## ordered Sn0.4Ge0.6 (C2/m, no. 12), point defect P_Ge (site 2 of 3), 1 in 18
DFT (PBEsol) results
energy of substitution: 0.5 eV

## Ga8P2As5Sb (Pm, no. 6), point defect Al_Ga (site 5 of 8), 1 in 16
DFT (PBEsol) results
energy of substitution: -0.2 eV

## Cr6AlP (Pm-3, no. 200), point defect Fe_Cr, 1 in 24
DFT (PBEsol) results
energy of substitution: 0.4 eV

## Pt7In (Fm-3m), Cd substituting for In, 1 in 8
SevenNet-l3i5 (machine-learned potential) results
energy of substitution: 0.7 eV